First-principles data

We ran transition-state theory on r2SCAN+rVV10 (no better than guessing on published processes) on the initial uptake of bis(ethylcyclopentadienyl)ruthenium after the inhibitor aniline (100 Pa; a layer with a one-molecule gap in each cell wherever it stays) on bare WC(0001), ending in W versus methylated amorphous SiO2 (a model of SiOCH), with 2.8 Si-CH3 and 1.4 OH per nm² (precursor pressure of 10 Pa) (remark: this method missed its lab check on sticking probabilities; first steps on ideal surfaces, not a film's selectivity; one patch of a glass that a learned potential made; the limits are for a further step that takes 1 s or no time; the slab may have a lower form; this approach missed its lab check on selectivity; uptake on SiOCH is rough; uptake on WC(0001) may be too high) and found that its lower limit of log10 of the uptake rate on WC(0001) over that on SiOCH (150 °C) is 18.8 and its upper limit of log10 of the uptake rate on WC(0001) over that on SiOCH (150 °C) is 22.8.